DFT results

r²SCAN gives an O vacancy with added Cl near the interface of orthorhombic Hf0.5Zr0.5O2(100) on amorphous Al2O3 (0.0 Å into the amorphous Al2O3 from interface 1) (remark: one site in one model; a lower structure may be missing; not checked against measurements) a passivation reaction energy (negative if exothermic) exchanging atoms with Cl2 molecules (Fermi level at mid-gap of orthorhombic Hf0.5Zr0.5O2) of -0.55 eV and a passivation reaction energy (negative if exothermic) from HCl, releasing 1/2 H2 (Fermi level at mid-gap of orthorhombic Hf0.5Zr0.5O2) of 0.41 eV.